Simulation summary

Task: estimate the DFT (r2SCAN) result for Rb<sub>3</sub>Ba<sub>2</sub>PaO<sub>6</sub> (No. 12).
Answer: ΔE<sub>hull</sub> 0.0 meV/atom, cohesive energy 5.20 eV atom⁻¹, crystallographic density D<sub>x</sub> 5.74 g/cm3 and SOC-corrected formation energy -2.735 eV atom⁻¹

Task: estimate the DFT (r2SCAN) result for KSr<sub>2</sub>Nb<sub>3</sub>O<sub>9</sub> (No. 164).
Answer: bare conduction-electron plasma energy E<sub>p</sub> 3.98 eV, lowest principal unscreened plasma frequency 3.90 eV, position of the lowest plasmon resonance 2.02 eV, transparency window width above the plasmon energy 2.47 eV, plasmonic quality factor −ε<sub>1</sub>/ε<sub>2</sub> at 633 nm 1.3 and opaque-surface solar absorptance α<sub>sol</sub> 42 %

Task: estimate the DFT (r2SCAN) result for V<sub>4</sub>Co<sub>5</sub>As<sub>5</sub> (No. 82).
Answer: modulus of rigidity (G) 86.7 GPa, Young modulus 223 GPa, transverse contraction ratio 0.29, crystallographic density D<sub>x</sub> 7.24 g/cm3, hydrostatic bulk modulus 176 GPa and universal anisotropy index A^U 0.07

Q: What does DFT (r2SCAN) give for Sc<sub>4</sub>TiAu<sub>5</sub> (No. 123)?
A: The saturation magnetization is 0.094 T and the electron spin polarisation at ε<sub>F</sub> is 6 %.

Task: estimate the DFT (r2SCAN) result for Sc2Co5GeB2 (P4/mbm).
Answer: d ln μ/d ln V of the magnetic moment μ 3.67 and hydrostatic bulk modulus 195 GPa

Q: What does DFT (r2SCAN) give for Sr<sub>3</sub>Ir<sub>4</sub>Ga<sub>4</sub> (No. 217)?
A: The average Sr Bader charge is 1.38 e, the average Ir Bader charge is -1.18 e and the average Ga Bader charge is 0.14 e.

Q: What does r2SCAN+U shifted to the HSE06 gap give for HoCrO<sub>4</sub> (holmium chromate) (No. 88)?
A: The index of refraction at 589 nm for light polarized perpendicular to the c-axis is 2.37 and the refractive index n<sub>c</sub> at 589 nm is 2.24.

Task: estimate the hybrid DFT (HSE06) result for Na<sub>4</sub>NiSeO<sub>6</sub> (No. 5).
Answer: theoretical minimum direct band gap 3.33 eV